DFT results

[r²SCAN+rVV10] Ga2Ag2TeSe3 (C2), (110) surface plane, Se termination above Ga and, on the other side, Ag termination above Se: mean specific surface energy = 0.49 J m-2, average isotropic surface stress (positive = tensile) = -0.1 N/m
[r²SCAN+rVV10] InAgTeSe (Cc), (11-1) surface plane, Ag termination above Se and, on the other side, Te termination above In, Te and In: mean specific surface energy = 0.42 J m-2, average isotropic surface stress (positive = tensile) = 0.2 N/m